## YAlS3 (Pnma, orthorhombic), conduction-band electrons
HSE06 + spin-orbit coupling results
peak τ-scaled power factor σS²/τ at 300 K: 22 ×10¹⁰ W/(m K² s)
peak τ-scaled power factor σS²/τ at 600 K: 48 ×10¹⁰ W/(m K² s)
peak τ-scaled power factor σS²/τ at 900 K: 63 ×10¹⁰ W/(m K² s)

## lithium orthotantalate (Li3TaO4) (P2/c, monoclinic), p-type transport
HSE06 + spin-orbit coupling results
peak τ-scaled power factor σS²/τ at 300 K: 17 ×10¹⁰ W/(m K² s)
peak τ-scaled power factor σS²/τ at 600 K: 30 ×10¹⁰ W/(m K² s)
peak τ-scaled power factor σS²/τ at 900 K: 34 ×10¹⁰ W/(m K² s)

## AlZrSbO6 (P42nm, tetragonal), conduction-band electrons
r²SCAN + spin-orbit coupling results
maximum PF/τ at 600 K with a Seebeck coefficient of at least 100 μV/K in magnitude: 15 ×10¹⁰ W/(m K² s)

## Heusler Ru2TiSn (Fm-3m), holes
r²SCAN + spin-orbit coupling results
remark: The undoped crystal's own electrons and holes change the coefficient by 10 μV/K or more up to 10¹⁹ per cm³ at 300 K, up to 10¹⁹ at 600 K and up to 10²⁰ at 900 K, and the second set's often at heavier doping and lower temperature too. Those values hang on the gap, and on giving electrons and holes the same relaxation time. HSE06 gives these bands a gap of 0.66 eV
maximum PF/τ at 900 K with a Seebeck coefficient of at least 100 μV/K in magnitude: 23 ×10¹⁰ W/(m K² s)